Crystal & Space group & System & Theory & Remark & Result & lab value \\
\hline
ZrCl3⁺ → ZrCl2⁺ + Cl (gas phase) & - & - & ωB97M-V//ωB97X-D3(BJ) & not checked against measurements & dissociation energy at 0 K 4.58 eV & - \\
junction of two C11b-phase MoSi2(110) electrodes with interfacial F at an areal density of 2.8 atoms nm⁻² & - & bottom-to-top order, close-packed directions parallel & LDA + Landauer transport & the same calculation in r2SCAN missed its lab check on sharp joins of pure metals; an idealized interface; sensitive to the cell, as the crystal has few channels; its magnetic state is unsure & specific resistance, ↑ spin channel only 32.2 fΩ m²; RA_↓ 38.3 fΩ m² & - \\
clean Ru(0001) & - & Al atom (bonded to 2 C and Cl, and to 3 Ru of the surface) of intact adsorbed AlMe2Cl, at a coverage of 0.99/nm² & r2SCAN on r2SCAN+rVV10 geometries & at best metastable, as a reacted form is lower & ground-state q_Bader(Al) 2.23 e; q_Bader(Al) with the core hole (hole charge included) 1.76 e; core-hole-induced increase in the adsorbate's Bader electron count (overestimates CT) 1.16 & - \\
InGaZnO4 (amorphous, quench rate = 270 K/ps) & - & O atom (bonded to 2 In and 1 Ga; 2.98 Å from the defect) at an O vacancy holding two H (charge 0; as two H on metals; the missing O was bonded to 2 In and 1 Ga; nearest metals Ga at 1.8 Å, In at 2.3 Å, Zn at 2.8 Å, In at 2.9 Å and Zn at 3.5 Å) & r²SCAN & such values missed their lab check; a learned potential made the glass; includes a lasting rearrangement of the glass & ¹⁷O quadrupolar coupling constant C_Q 5.41 MHz; EFG asymmetry parameter η 0.25 & - \\
monoclinic ZrO2 & - & zirconium-site cobalt (Co_Zr), total magnetization (μB): 4 for q = -1, 3 for q = -2 & DD-r2SCAN & the host also self-traps holes; from an extrapolated curve; such barriers missed their lab check, and real ones can be far lower & classical barrier for hole capture at charge state -2 (configuration-coordinate diagram) 0.63 eV & - \\
regular Si-N bond near the interface of Si3N4 on the polar faces of GaN & - & 1.1 Å into the amorphous Si3N4 from interface 2, the N face, (000-1), of GaN against Si3N4, total charge 0, reaction: Si-N + H2O → Si-OH + H-N & RPBE & one path at one site in one model; the bonds that change differ from those named; an end point may not be fully relaxed; may include a change elsewhere in the stack; not checked against measurements & formation energy of the initial state from the neutral site and gas-phase H2O 0.66 eV & - \\
wurtzite GaN with Ca on 16.7% of the cation sites and Ti on 16.7% of the cation sites & - & stress-free, one quasi-random Ga32Ca8Ti8N48 cell & r2SCAN+rVV10 & not checked against measurements & lattice parameter a 3.300 Å; unit-cell edge c 5.244 Å & - \\
isolated neutral C–Pt atom pair & - & unrestricted formalism, lowest electronic state obtained & scalar-relativistic r2SCAN & - & net unpaired electron count at an internuclear distance of 0.2 Å 2; net unpaired electron count at an internuclear distance of 0.25 Å 2; net unpaired electron count at an internuclear distance of 0.3 Å 2; net unpaired electron count at an internuclear distance of 0.35 Å 2; net unpaired electron count at an internuclear distance of 0.4 Å 2; net unpaired electron count at an internuclear distance of 0.45 Å 2 & - \\
4H-SiC & P6_3mc, hexagonal & silicon-site chromium (Cr_Si), 4H polytype, charge +1, spin 1/2, on the hexagonal site of Si, about C1 symmetry, nucleus: Si with 4 C at 1.87 to 1.91 Å, 3.1 Å from the atom with the most spin, the higher in isotropic coupling's size of 2 such & PBEsol on HSE06 geometries & - & atomic spin population (Voronoi partitioning) 0.011 electrons & - \\
a-InZnO (In:Zn = 5:1) & - & In atom (neighbours O at 2.09, 2.13, 2.18, 2.25 and 2.32 Å; nearest metal Zn at 3.34 Å; 2.73 Å from the defect) at an O vacancy (charge +2; the missing O was bonded to 4 In and 1 Zn; nearest metals Zn at 2.2 Å, In at 2.5 Å, In at 2.6 Å, In at 2.7 Å and In at 2.8 Å) & LAK on r2SCAN geometries & such values missed their lab check, which had only other elements; a learned potential made the glass; the sign means little, as η is near 1 & ¹¹⁵In nuclear quadrupole coupling constant (C_Q) 142 MHz; EFG asymmetry parameter η 0.96 & - \\
CoSi(210) & P2_13, cubic & outer planes as cut: CoSi/Co/Si/CoSi at depths of 0.0/0.2/0.3/0.4 Å & r2SCAN+rVV10//rev-vdW-DF2 & not checked against measurements & electron work function 4.78 eV & CoSi (P213): work function 4.87 eV (polycrystal) \\
amorphous Si3N4 surface with 4.3 NH2 nm⁻² and 4.3 NH nm⁻² & - & reaction NH2* + aniline → NHPh* + NH3, 1.16 nm² surface unit cell & rev-vdW-DF2//r2SCAN+rVV10 & not checked against measurements; its edge-sharing tetrahedra may be unusually reactive; one patch of a glass that a learned potential made; the slab has a lower form & energy of the adsorbed products relative to the separated reactants -0.73 eV; reaction energy including product desorption, relative to the separated reactants -0.25 eV; desorption energy of the gaseous by-product 0.48 eV & - \\